Simulation summary

Compound; Symmetry; System; Theory; Remark; Result
low-density amorphous InGaZnO4 (5.24 g/cm³); -; "O atom (bonded to 3 In and 1 Ga; 2.68 Å from the defect) at an O vacancy holding two H (charge +2; as one H on metal and a hydroxyl; the missing O was bonded to 2 In and 1 Ga; nearest metals Ga at 1.8 Å, In at 2.3 Å, In at 2.4 Å, Ga at 3.2 Å and In at 3.4 Å)"; r²SCAN; "not checked against measurements; a learned potential made the glass; without the cell's charged background, about 0.2 eV higher per unit of positive charge; with the core hole its sign may differ"; "initial-state contribution to the O 1s binding energy shift from the average over O atoms in the defect-free film 0.64 eV; ΔEB(O 1s, initial state) with respect to the same site in the defect-free cell 0.53 eV"
alpha-quartz SiO2; P3221; C on Si's site next to interstitial Cu, charge +2, spin 1/2, about C1 symmetry, nucleus: C with 3 O at 1.27 to 1.30 Å, part of the defect, 3.39 Å from the atom with the most spin; DD-PBE0 on HSE06 geometries; -; "A_iso(¹³C) -0.03 MHz; dipolar part of the ¹³C hyperfine interaction, (A∥ − A_iso)/2 0.49 MHz; spin-up minus spin-down electron count in the atom's Voronoi cell 0.000 electrons"